compound & case & theory & remark & result \\
\hline
bare Mo(110) slab & surface Mo atom (bonded to H and 10 Mo, and to C of the adsorbate; level with the adsorbate-free surface's top heavy atom) beside intact adsorbed MgCp2, coverage 0.89 per nm² & r²SCAN on r²SCAN+rVV10 geometries & partly dissociated, with a bond stretched by over 18% & Bader effective charge of molybdenum in the ground state 0.14 e; Mo Bader charge (core-hole state, incl. hole charge) -0.32 e \\
single interstitial Mo atom in a-Al2SiO5 & charge +2, mean over cells & r2SCAN & a learned potential made the glass & atoms-in-molecules charge of Mo at the migration TS 1.40 e; total magnetic moment at the transition state of migration 4 μB; first-neighbor distance of Mo at the saddle point for migration 2.08 Å; transition-state strain energy of the glass matrix for migration 3.68 eV \\